| Formula | Symmetry | Case | Method | Remark | Result |
|---|---|---|---|---|---|
| single Se atom on free-standing h-BN (monolayer), four-atom vacancy of one N and its three neighbours, 6 rim atoms → O | - | where it lands | r²SCAN+rVV10 | - | total m_spin 2 μ_B |
| pristine (-111) facet of m-ZrO2 | - | Cl atom (in Cl3Ti; bonded to Ti, and to Zr of the surface) of the adsorbed product of the step TiCl3* → TiCl2* + Cl* (earlier: TiCl4 dissociates at its bond to Cl), coverage 0.75 per nm² | PBEsol ΔSCF on r²SCAN+rVV10 geometries | its lab check passed, but had no case like this; the product may have lower forms | Cl 2p3/2 core-level binding energy (CLBE, from the surface's pre-adsorption vacuum level, aligned to one measured peak) 204.34 eV |
| a single Ti adatom at an A step (with a square microfacet) of Re(0001) | - | - | r²SCAN+rVV10 | this method missed its lab check on barriers | diffusion barrier for hops on the terrace above the step 0.100 eV; diffusion barrier for hopping along the lower step edge 0.325 eV; activation energy for hopping down over the step edge, starting at the upper edge 0.696 eV; Schwoebel barrier for hopping over the step edge (descent saddle less terrace saddle) 0.828 eV; energy barrier for an adatom at the upper step edge to descend by exchange with a step-edge atom 0.840 eV; additional step-edge barrier for exchange descent, taken as descent saddle energy minus terrace saddle energy 0.971 eV |
| a shorted capacitor of polar (Pca21) Hf0.5Zr0.5O2 (111) between Ir(111) electrodes | - | 6 cation planes thick, ordered alloy, fcc Ir strained to fit the film, abrupt single-domain model, polarization counted from cubic fluorite, polarized from bottom to top, with one O vacancy just above cation plane 1 from the bottom (by its place in the cubic fluorite), on a site that is threefold in the bulk, one per 45 Å², neutral cell | LDA on r²SCAN+rVV10 geometries | not checked against measurements; includes a local reversal of the film's polarization | uncorrected vacancy formation energy referenced to O2 at 0 K 4.51 eV |
| Br adsorbed on clean Ir(100), coverage 13.6 nm⁻² | - | 1.18 nm² cell | r²SCAN+rVV10 | a rebuilt layer, which a real surface needn't reach | total number of ruptured back bonds in the cell 16 |
| InAl3As4 | P-43m | Ge on As's site, an ordered alloy | DD-RSH-CAM | not converged with the cell's size; a charge may not be stable; this method missed its lab check | E(0/+1) - E_VBM 0.09 eV; E_CBM - E(0/+1) 2.17 eV |
| amorphous multicomponent oxide with In, Ga and Zn cations in a mole ratio of 3:2:1 | - | O atom (bonded to 2 In, 1 Ga and 1 Zn at 1.82 to 2.52 Å), defect-free, quenched sample 7 | LAK on r²SCAN geometries | such values missed their lab check; a learned potential made the glass | ¹⁷O C_Q -2.85 MHz |
| HfO2 | Pca21, orthorhombic | Hf-site Si (Si_Hf), net spin 0 μB at charge 0 and 1 μB at charge -1, in a metastable form at charge 0 | HSE06 + one-dimensional multiphonon theory | from an extrapolated curve; such values missed their lab check badly, and real capture can be far faster | direct multiphonon electron capture cross-section at 300 K, charge state 0 1.9e-15 cm²; direct multiphonon electron capture cross-section at 150 K, charge state 0 1.3e-15 cm²; direct multiphonon electron capture cross-section at 450 K, charge state 0 2.4e-15 cm²; nonradiative electron capture coefficient at 300 K, direct multiphonon emission, for a center initially in charge state 0 1.6e-08 cm³/s; E_σ for electron capture near 300 K, initial charge state q = 0 0.02 eV |
| dissociation of adsorbed SiBr3Cl into adsorbed SiBr3 and Cl on Mo/Si-terminated tetragonal MoSi2(110) | - | - | RPBE//rev-vdW-DF2 | not checked against measurements | energy of reaction with all species adsorbed separately -0.48 eV |
| 4H-SiC(0001), with one H on each top Si atom | - | etch step (*C)SiH3 → *CH + SiH2(g) (SiH2 leaving; once the site has reacted with 2 H2), 0.98 nm² cell | HSE06-D3(BJ)//r²SCAN+rVV10 | on the hexagonally stacked one of this polytype's two terraces | theoretical band gap of the thin slab before the reaction step, including surface states 3.41 eV; highest occupied orbital energy of the initial slab on the absolute vacuum scale -6.41 eV; slab LUMO energy vs. vacuum before the reaction step -2.99 eV |
| C-type Y2O3 | - | Y-site Bi (Bi_Y), on the Y site with 6 O neighbours at a mean 2.28 Å, net spin 1 μB at charge +1 and 0 μB at charge 0 | DD-r²SCAN | one charge is never the lowest (negative U); such values missed their lab check | vertical luminescence energy for conduction-band electron capture, initial defect charge +1 3.31 eV; vertical defect-to-conduction-band transition energy, initial charge 0 5.53 eV |
| elementary step CHCHCCH(O)CH2CH2CCH* + O* → CHCHCCH(O)CH2CH2CC* + OH* on Rh(100) | - | - | harmonic transition-state theory on optB88-vdW//rev-vdW-DF2 | the same calculation in rev-vdW-DF2 missed its lab check on barriers | log10 k_fwd (s⁻¹ per site, unit coverages) at 200 °C 0.4; log10 k_fwd (s⁻¹ per site, unit coverages) at 300 °C 2.6; log10 k_fwd (s⁻¹ per site, unit coverages) at 400 °C 4.1; log₁₀(k_−1/s⁻¹), reverse step, per site with θ = 1 for each reacting adsorbate, T = 300 °C 2.4 |
| amorphous GaZnO_x (Ga/Zn = 2/1) | - | Ga atom (bonded to 4 O; 3.70 Å from the defect) at an O vacancy (charge +2; the missing O was bonded to 2 Ga and 2 Zn; nearest metals Ga at 2.1 Å, Ga at 2.3 Å, Zn at 2.4 Å, Zn at 2.7 Å and Ga at 3.6 Å) | DFT (r2SCAN) | not checked against measurements; a learned potential made the glass; without the cell's charged background, about 0.2 eV higher per unit of positive charge; with the core hole its sign may differ | initial-state Ga 1s core-level shift (CLS) from the mean Ga binding energy in the defect-free film 0.09 eV; Ga 1s binding energy shift in the initial-state approximation, relative to the same atom without the defect 0.07 eV |
| interstitial C near the interface of nitrided SiO2 on the polar faces of 4H-SiC | - | 5.9 Å into the 4H-SiC from interface 1, the Si face, (0001), of 4H-SiC against nitrided SiO2, bonded to 1 C + 2 Si at charge +2, bonded to 1 C + 3 Si at charge -2 | DFT (r2SCAN) | one site in one model; the same calculation in HSE06 missed its lab check | E(+2/+1) − E_V in terms of the 4H-SiC valence band edge 0.60 eV; E(+1/0) − E_V in terms of the 4H-SiC valence band edge 1.23 eV |
| ZrHfO4 | Pc, monoclinic | Sc-Sr pair (Sc_Hf–Sr_Hf), polar orthorhombic phase, Hf and Zr in alternate (001) planes, charge -1 | DFT (r2SCAN) | - | atoms-in-molecules (AIM) charge of one oxygen atom 1.5 Å from the defect's center -0.73 e; atoms-in-molecules (AIM) charge of one oxygen atom 1.8 Å from the defect's center -1.34 e; atoms-in-molecules (AIM) charge of one oxygen atom 2.2 Å from the defect's center -1.33 e; Bader charge of one O atom 2.8 Å from the defect center (lower value of the 2 types at that distance) -1.33 e; Bader charge of one O atom 2.8 Å from the defect center (higher value of the 2 types at that distance) -0.77 e; atoms-in-molecules (AIM) charge of one oxygen atom 2.9 Å from the defect's center -1.34 e |
| amorphous Ga-Zn oxide (Ga:Zn = 1:5) | - | Zn atom (bonded to 4 O; 3.35 Å from the defect) at an O vacancy holding two H (charge 0; as two H on metals; the missing O was bonded to 2 Ga and 1 Zn; nearest metals Ga at 1.8 Å, Zn at 2.0 Å, Ga at 2.8 Å, Zn at 3.2 Å and Zn at 3.3 Å) | DFT (r2SCAN) | not checked against measurements; a learned potential made the glass; includes a lasting rearrangement of the glass; with the core hole its sign may differ | initial-state Zn 1s core-level shift (CLS) from the mean Zn binding energy in the defect-free film -0.08 eV; Zn 1s binding energy shift in the initial-state approximation, relative to the same atom without the defect -0.08 eV |
| Si0.5Ge0.5(100) with Si–OH and Ge–H on every dimer, alternating between the two sides of the row | - | etch step (*GeH)(*Si)2Si(OH) + HBr(g) → (*GeH)(*Si)2SiBr + H2O(g) (HBr replacing OH), at the Si that starts bonded to O at 1.66, Si at 2.35, Si at 2.36 and Ge at 2.47 Å, whose 1.66 Å bond breaks, 1.22 nm² cell | HSE06-D3(BJ)//r²SCAN+rVV10 | its k-points omit Γ, so the gap may be too wide; one random arrangement of the alloy | vacuum-referenced energy of the slab's lowest unoccupied state after reaction and desorption of any volatile product -3.30 eV |
| gaseous Al(NEt2) | - | name: (diethylamido)aluminium | binary-encounter-Bethe (BEB) theory on G0W0 levels//ωB97X-D3(BJ) | not checked against measurements | electron energy at which the ionization cross section peaks 66 eV |
| reaction C2* → 2 C* on Al/Co-terminated CoAl(110) precovered with 14.3 Al per nm² | - | 0.91 nm² cell | harmonic transition-state theory on r²SCAN+rVV10//rev-vdW-DF2 | the same calculation in rev-vdW-DF2 missed its lab check on clean surfaces' barriers; the surface itself rearranges; the barrier may be too high, as the path starts above the reactants' lowest state; the slab's lower magnetic state isn't used | log₁₀(k_−1/s⁻¹), reverse step, per site with θ = 1 for each reacting adsorbate, T = 300 °C -2.4 |
| Cu | Fm-3m, cubic | atomic P_ads on the (111) face, unreconstructed, with the B step (close-packed, with a triangular microfacet), on the vicinal (332) surface with terraces 11.7 Å wide, one P per 7.6 Å of step, with P at the step, bonded to 1 Cu of the step's foot, 2 Cu of the step's edge and 2 Cu of the terrace | r²SCAN+rVV10 on rescaled PBEsol geometries | not checked against measurements | ΔE vs. lowest-energy terrace site -0.77 eV |
| TiSi2 | Cmcm, orthorhombic | Nb diffusing by the vacancy mechanism, on Ti's site, paired with a vacancy of Ti, axes a < c < b | RPBE on r²SCAN geometries | not checked against measurements; an upper bound; activation energies built on it missed their lab check | migration energy along [100] 5.11 eV; upper bound on E_m for in-plane migration in (010) 5.37 eV; upper limit on the migration energy for diffusion in all three dimensions 6.75 eV; maximum saddle-point energy of the dopant-moving jumps, with the lowest dopant–vacancy pair as zero 4.18 eV |
| MgO | Fm-3m | B on Mg's site next to N on O's site, charge -2, atom: B with 1 N at 1.34 Å and 4 Mg at 2.50 to 2.51 Å, part of the defect | DFT (r2SCAN) | - | ground-state q_Bader(B) 0.76 e |
| aqueous hydrolysis of the Si-O bond of SiF2-O in the ring SiF2O(SiH2O) (a cluster model of strained SiO2), assisted by H3PO4 | - | 3 further explicit waters, etchant at 1 mol/L, associative path | r²SCAN-D4/SMD//B3LYP-D4 | this method missed its lab check; in ωB97M-V/SMD it lies below a neighboring minimum, so is no barrier from that side | relative Gibbs energy of TS2 at 25 °C (Si-O cleavage and 2 H transfers, separated reactants set to zero) -43.4 kJ mol⁻¹ |
| H2SO4-induced splitting of Si(OSiH3)2F-OSiH3 (SiO2 model cluster) at its Si–O bond under aqueous conditions | - | 3 further explicit waters, etchant at 1 mol/L, its parts already together, associative path | PBE0-D3(BJ)/SMD//B3LYP-D4 | this method missed its lab check | ΔG(separated reactants → Si-O cleavage TS3) at 25 °C 75.7 kJ mol⁻¹ |
| SiH4 adsorbed on a silicon-terminated Mo3Si(110) slab precovered with 5.9 iodine atoms per nm² | - | 1.35 nm² cell | r²SCAN+rVV10//rev-vdW-DF2 | a rough estimate, and no saddle | molecular penetration barrier of the covering layer, gas-phase reference 1.13 eV |
| β-Si3N4 | - | Hf-O pair (Hf_Si–O_N), charge 0, spin 1/2, on the N site with 3 Si at a mean 1.73 Å, about Cs symmetry, nucleus: O with 2 Si at 1.70 Å and 1 Hf at 2.08 Å, part of the defect, 2.08 Å from the atom with the most spin | PBEsol on HSE06 geometries | this charge is never the stable one | ¹⁷O A_iso 2.13 MHz; anisotropic ¹⁷O hyperfine coupling constant b (A∥ = a + 2b) -2.21 MHz; oxygen-17 quadrupole coupling constant (QCC) -4.72 MHz; spin density integrated over the atom's Voronoi cell 0.034 electrons |
| reaction 2 Ti(C6H6)2(g) + 1/2 Si2Cl6(g) → TiSi(s) + TiCl3(g) + 2 C6H6(g) + 6 C2H2(g) | - | - | ωB97M(2) with measured sublimation enthalpies and rev-vdW-DF2's formation energy of the solid | the same calculation in ωB97M-V missed its lab check | reaction enthalpy at 298 K 10.97 eV |
| reaction Co(Me-amd)2* + H* → Co(Me-amd)* + HMe-amd* on Co(0001) | - | HMe-amd: N,N'-dimethylacetamidine, Me-amd: N,N'-dimethylacetamidinate | r²SCAN+rVV10//rev-vdW-DF2 | this method puts whole depositions too far uphill; its magnetic state may differ from rev-vdW-DF2's | energy of reaction with all species adsorbed separately 0.25 eV |
| amorphous multicomponent oxide with In, Ga and Zn cations in a mole ratio of 5:1:6 | - | O atom (of a hydroxyl; neighbours Zn at 1.94 Å (which has 4 O), In at 2.13 Å (3 O); H at 0.979 Å; 0.98 Å from the defect) at interstitial H (charge -1; as a hydroxyl; nearest metals Zn at 2.6 Å, In at 2.7 Å, Ga at 2.8 Å, Zn at 2.8 Å and In at 2.8 Å) | HSE06 on r²SCAN geometries | such values missed their lab check; a learned potential made the glass; it may ionize in a larger cell; metals trap two of the electrons, and in HSE06 such forms are almost never as stable as charge +1; the sign means little, as η is near 1 | ¹⁷O C_Q 7.03 MHz; electric field gradient asymmetry parameter 0.89 |
| amorphous InZnO_x (In/Zn = 1/2) | - | O atom (bonded to 2 In and 1 Zn at 1.93 to 2.12 Å), defect-free, quenched sample 7 | LAK on r²SCAN geometries | such values missed their lab check; a learned potential made the glass; the sign means little, as η is near 1 | ¹⁷O C_Q 4.80 MHz |
| an O vacancy with added F near the interface of Al2O3 on As-terminated In0.5Ga0.5As(001) | - | 5.2 Å into the amorphous Al2O3 from interface 1, the upper As-terminated (001) face of In0.5Ga0.5As against Al2O3 | DFT (r2SCAN) | one site in one model; a lower structure may be missing; not checked against measurements | energy gain upon attaching an isolated fluorine atom with the electron chemical potential at the VBM of In0.5Ga0.5As 6.29 eV; fluorine binding energy referenced to the isolated atom (Fermi energy at the center of the In0.5Ga0.5As bandgap, positive if favorable) 6.38 eV; binding energy with respect to free atomic fluorine for a Fermi level at the In0.5Ga0.5As conduction-band edge (positive means favourable) 6.48 eV |
| amorphous In-Ga-Zn oxide (In:Ga:Zn = 2:3:1) | - | Ga atom (bonded to 4 O at 1.81 to 1.89 Å) (the 2nd highest in coupling of 3 such), defect-free, quenched sample 4 | LAK on r²SCAN geometries | such values missed their lab check; a learned potential made the glass | ⁷¹Ga QCC (C_Q) -18.4 MHz |